Simulation summary

According to OFR2, Zr12AgAl3 in #123 has a density of states within about 0.4 eV of the Fermi energy of 0.945 states/eV per atom.